DFT results

At the optB88-vdW level, Hg3AgNb6 (No. 38) (remark: doubtful: it includes the strain energy of another functional's geometry) shows an energy relative to the composition-weighted average of Nb3Ag2 and Nb3Hg2 in their I4/mmm forms of -11.03 meV/atom.